r2SCAN gives LaNiPdGe2 (I-4m2) a Ni NQCC (absolute value) of 1.98 MHz, a highest ν_NQR(Ni) of 0.991 MHz, a principal component of the electric field gradient at the palladium site of 2.21 ×10²¹ V/m², an EFG asymmetry parameter η at the Pd site of 0.00, a Pd NQCC (absolute value) of 35.3 MHz and a highest ν_NQR(Pd) of 10.6 MHz.
r2SCAN predicts that HfVCo₄ (F4̄3m, #216) has a calculated Eg of 0.00 eV.